Formula, Space group, Case, Method, Remark, Result, experimental value
CrMo2NPt, "P4/mmm, no. 123", -, DFT-LDA, -, mean atomic volume 12.3 Å3/atom, -
Cd2MnN4P, "Fmm2, no. 42", -, WC, -, magnetization M 0.00 Bohr magnetons per atom, -
Al2Cr4FeO, "P-3m1, no. 164", -, SevenNet-0 (machine-learned potential), doubtful: it relaxed to a cell whose proportions differ from the given one's by over 8%; without LO-TO splitting, highest optical phonon frequency at Γ 946 cm⁻¹, -
Cl3CoCu, "Cmc21, no. 36", -, r2SCAN+D3(BJ), -, magnetization M 0.60 Bohr magnetons per atom, -
F2MnS6, "C2/m, no. 12", -1.2% biaxial strain in the (010) plane, HSE06 hybrid DFT, -, calculated Eg 2.34 eV, -
CuTa4W5, "P4/mmm, no. 123", -, r2SCAN meta-GGA, -, E_form 0.06 eV/atom, -
MoSe2, P-6m2, at 2 GPa, GFN1-xTB (tight binding), doubtful: it relaxed to a cell whose proportions differ from the given one's by over 8%, mh* (harmonic average over directions) 1.460 m_0, "MoSe2 (phase not stated): hole mass = 0.67 m_e (monolayer, spin-resolved, lighter of two spin-split valence bands)"
CrPd3, "I4/mmm, no. 139", -1.6% biaxial strain in the (001) plane, SevenNet-l3i5 (machine-learned potential), -, strain energy per atom 4.166 meV atom⁻¹; ⟨σ∥⟩ (tension positive) -2.946 GPa, -
In5NiPd8, "Amm2, no. 38", -, SOGGA, -, density of states N(E) averaged over approximately EF ± 0.4 eV 0.445 states/eV per atom, -
C3Hf2OZr2, "R-3m, no. 166", at 10 GPa, HISS+SOC, -, calculated Eg 0.00 eV, -
Cu2HgS2SnTe2, "C2, no. 5", -, PET-OMat-S (machine-learned potential), -, bulk modulus B 51 GPa, -
MgSe3TeZn3, "Amm2, no. 38", -, BLYP, -, E_form -0.89 eV/atom, -
CoCuNbRh, "F-43m, no. 216", -, r2SCAN meta-GGA, -, bulk modulus B 230 GPa, -
Mg2O7Ta2, "C2/m, no. 12", -1% uniaxial strain along [100], r2SCAN meta-GGA, -, calculated Eg^dir 4.493 eV, -
Al6Co5, "Immm, no. 71", +1.6% uniaxial strain along [100], DFT (PBEsol), -, density of states N(E) averaged over approximately EF ± 0.4 eV 0.461 states/eV per atom; strain energy per atom 2.799 meV atom⁻¹; uniaxial normal stress (compression negative) 4.640 GPa, -
CaNiSi2, "P63/mmc, no. 194", -, HSE06 hybrid DFT, -, E_form -0.57 eV/atom, -